formula; system; theory; remark; projectile dNN (t = 0.8 fs) [Å]; projectile dNN (t = 5 fs) [Å]; projectile dNN (t = 9.2 fs) [Å]; projectile dNN (t = 13.4 fs) [Å]; projectile dNN (t = 17.7 fs) [Å]; projectile dNN (t = 21.9 fs) [Å]
initially clean buckled-dimer Si(100)-p(2×2) with 13.5 F atoms added per nm²; one impact of a neutral 50 eV Ar atom, 55° off-normal incidence, trajectory 1.98 Å from F sitting 1.0 Å above the top and 0.81 Å from F sitting 0.9 Å above the top, 0 K substrate, depths referenced to the uppermost host atom, positive downward, negative above it; r²SCAN molecular dynamics; one trajectory, not a mean; 3.25; 2.76; 2.36; 2.11; 2.08; 2.27